DFT results

Within Boltzmann equation in the hybrid HSE06, with Cd's mass set to 9, tetragonal BeCdGe₂P₄ (I4̄) (temperature: 300, mass of: Cd, mass: 9.0) is found to have a relative coherence contribution to the lattice thermal conductivity at 300 K (BTE, HSE06, mass of one element modified) of 0.16 %, a four-phonon scattering fraction for heat-carrying phonons at 300 K (BTE, HSE06, one element's mass changed) of 5.2 %, a κL-weighted median phonon MFP at 300 K (HSE06 BTE, one element's atomic mass modified) of 369.0 nm, a HSE06 phonon BTE thermal conductivity in the a direction at 300 K with a modified mass for one atomic species of 39.79 W m-1 K-1, a κph,b (300 K, HSE06 BTE, modified mass for one atomic species) of 39.79 W m-1 K-1 and a HSE06 phonon thermal conductivity in the c direction at 300 K from the Boltzmann transport equation with the mass of one atomic species changed of 40.51 W m-1 K-1.

Cu2HgO4 (I41/a) was studied in r²SCAN, where its EPC constant λ at an n-type doping level of 0.05 electrons/atom (r2SCAN) equals 0.136, its r2SCAN logarithmically averaged phonon energy ħω_log with 0.05 added electrons per atom equals 29.0 meV, its r2SCAN superconducting transition temperature from anisotropic theory with 0.05 added electrons per atom equals 0.0 K and its r2SCAN superconducting transition temperature at a doping of 0.05 electrons per atom equals 0.0 K.

Within r²SCAN, tetragonal NbZn₂Al (P4/mmm) is found to have a G of 93 GPa and an E of 227 GPa.

Within isotropic Eliashberg theory in r2SCAN, trigonal Mg₂ZrN₂ (P3̄m1) is found to have a superconducting critical temperature Tc from the isotropic Eliashberg equations of 0.1 K.

Within isotropic Eliashberg theory in r2SCAN, D022 TaNi₃ is found to have a superconducting critical temperature Tc from the isotropic Eliashberg equations of 0.0 K.

double perovskite Ca₂NiWO₆ was studied in derived from Berry phases for the Born charges (r2SCAN+U), where its max. principal BEC of W equals 7.66 e.

Within HSE, rhombohedral magnesium aluminum oxide (R3m) (temperature: 300) is found to have a κL along the highest-κL direction (BTE, HSE06, 300 K) of 25.88 W m-1 K-1, a mean lattice contribution to the thermal conductivity at 300 K with all elements monoisotopic (Boltzmann equation, HSE06) of 25.48 W m-1 K-1, a fractional four-phonon scattering rate Γ4/Γ_tot of heat-carrying phonons at 300 K from the HSE06 Boltzmann transport equation (BTE) of 2.5 %, a phonon mean-free-path at a normalised accumulated thermal conductivity of 0.5 at 300 K (Peierls–Boltzmann equation, HSE06) of 93.1 nm, a 300 K lattice thermal conductivity (LTC) along a from the Peierls–Boltzmann equation using HSE06 of 24.98 W m-1 K-1 and a κ_lat along the b axis at 300 K from the phonon Boltzmann equation in HSE06 of 24.98 W m-1 K-1. Experiment gives MgAl2O4 (Fd-3m) a thermal conductivity of 15 W/(m K) (ceramic).

Within Boltzmann equation in the hybrid HSE06, zinc-blende MgSe (F-43m) is found to have a coherence fraction κC/κL at 300 K (HSE06, BTE) of 0.67 %, a max-to-min anisotropy ratio of the phonon thermal conductivity at 300 K from HSE06 BTE calculations of 1.00, a lowest directional lattice thermal conductivity at 300 K from the Boltzmann transport equation with HSE06 of 25.57 W m-1 K-1, a mean relative phonon linewidth at 300 K (BTE, HSE06) of 0.78 % and a κl,avg (HSE06, T = 300 K) of 25.6 W m-1 K-1.

Within GGA-PBEsol, the (110) surface of Ba6Bi3O (Cmc21) is found to have a work function φ of 2.38 eV.

Within r2SCAN+D4, harmonic, monoclinic GeTeS (P2₁/c) is found to have a r2SCAN-calculated lowest optical vibrational frequency at Γ (minus sign for imaginary modes) of 35 cm^-1, an ω_max(Γ) (r2SCAN, no LO-TO splitting) of 407 cm^-1, a lowest cell-doubling phonon frequency (r2SCAN, negative if imaginary) of 9 cm^-1, a r2SCAN most negative phonon frequency (0 if no imaginary modes) of 0 cm^-1, a highest frequency in the r²SCAN phonon dispersion of 409 cm^-1 and a r2SCAN phonon frequency averaged over all modes of 175 cm^-1.

Within r²SCAN, B-type scandium(III) oxide is found to have a low-frequency dielectric constant of 23.2. Experiment gives Sc2O3 (bixbyite, Ia-3) a static permittivity of 14.

Ti3MoC4 (R-3m) was studied in r²SCAN, where its average volume per atom equals 10.2 Å3/atom.

Within Eliashberg theory (on r2SCAN's linear response, with PBEsol's spin-orbit correction), tetragonal W₂Si (I4/mcm) (spin-orbit: if heavy) is found to have a r2SCAN superconducting transition temperature from isotropic Eliashberg theory including any spin-orbit correction of 2.7 K, an anisotropic Eliashberg Tc with the r2SCAN functional (incl. SOC correction, if any) of 2.8 K, a r2SCAN electron-phonon coupling constant λ including any spin-orbit correction of 0.59, an α²F-weighted log-average phonon energy from r2SCAN, including any correction for SOC of 16.7 meV, a Sommerfeld constant from r2SCAN with any spin-orbit coupling correction included of 6.00 mJ/(mol K²) and a r2SCAN London penetration depth λL in the clean limit, including any SOC correction of 46 nm.

Within r2SCAN+rVV10, La2InGe2 (P4/mbm) is found to have an average volume per atom of 26.1 Å3/atom.

Within r2SCAN+U, trigonal Na₃Co₂AlO₆ (P3̄m1) is found to have a calculated direct gap Eg^dir of 3.00 eV.

Within phonons at Γ and the response to a field (r2SCAN), tetragonal copper zinc tin sulfide (I4̄) (temperature: 300, bands: hse06, carriers: electrons, doping: 19) is found to have a static dielectric constant used in AMSET of 11.8 and an effective POP energy of 36 meV.